LiNbO3-type zinc metastannate, Ta_Zn center, 1 of 8 replaced by PET-MAD-S 1.6+D3(BJ) (machine-learned potential) => substitution energy -0.62 eV
orthorhombic Pt₄CuAl₃ (space group Fmmm) by DFT-LDA => density of states within about 0.2 eV of the Fermi level 0.211 states/eV per atom
triclinic Fe₄AsPO₁₁ (space group P1) by SevenNet-l3i5 (machine-learned potential) (remark: not the ground state) => shear modulus (Hill average) 55.27 GPa, Young's modulus (Hill average) 141.4 GPa, highest zone-centre vibration of the computed cell 992.2 cm⁻¹, energy of mixing from Fe4As2O11 and Fe4P2O11 in the P-1 structure 4.195 meV/atom, Poisson's ratio (Hill average) 0.279, longitudinal speed of sound in a polycrystal 6.474 km/s
triclinic Cu₂ZnGeS₂TeSe (space group P1) by DFT (PBEsol) => volume 20.9 Å³ per atom
orthorhombic SrTiO₃ (strontium titanate) (space group Imma), Ta_Ti center, 1 of 6 replaced by HSE06 hybrid DFT (remark: doubtful: it includes the strain energy of another functional's geometry) => substitution energy 1.19 eV
trigonal Mg₃IrCu₂ (space group P3̄m1) by HSE06 hybrid DFT => theoretical band gap 0.00 eV
Pt3Sn (space group P63/mmc), (0001) surface, 9.2 Å film by MS-PBEl => density of states within about 0.2 eV of the Fermi level 0.743 states/eV per atom
ScAgSe2 (space group P-3m1), In substituting for Sc, 1 in 9 by r2SCAN meta-GGA => lattice constant a 3.909 Å, lattice constant c 6.642 Å, mean distance from the doped site to its 6 nearest neighbours 2.771 Å, change in volume per atom 0.756 %
Ti2Mo3S10 (space group Cm), sheet, 2 layers by rev-vdW-DF2 => density of states within about 0.2 eV of the Fermi level 0.351 states/eV per atom
orthorhombic Ca₂IrRhZn₄ (space group Amm2) by HSEsol+SOC => volume 18.8 Å³ per atom
orthorhombic ordered BaGa₁.₅Al₀.₅ (space group Fmmm), K_Ba center (next to 4 Al and 8 Ga), 1 of 8 replaced by DFT (PBEsol) => density of states within about 0.4 eV of the Fermi level 0.640 states/eV per atom
orthorhombic ordered WSi₁.₅Ge₀.₅ (space group Amm2), (010)-oriented surface, film thickness 4.6 Å by r2SCAN meta-GGA (remark: doubtful) => density of states within about 0.2 eV of the Fermi level 0.642 states/eV per atom
trigonal Fe₇Co₂ (space group P3̄m1), (0001)-oriented surface, film thickness 7.3 Å by r2SCAN meta-GGA => mean distance to the nearest neighbour 2.369 Å, distance between the film's outermost nuclei 6.345 Å, shortest distance between two atoms 2.348 Å
orthorhombic GdSI (space group Pmmn), atomically thin sheet, 1 ML by rVV10 => electron affinity 5.02 eV
trigonal Zr₃Pt₂PdZn₃ (space group P31m) by WC => density of states within about 0.4 eV of the Fermi level 0.643 states/eV per atom
orthorhombic CdHg₂S₃ (space group Imm2), (100)-oriented surface, film thickness 12.4 Å by r2SCAN+rVV10 => ionization potential 5.94 eV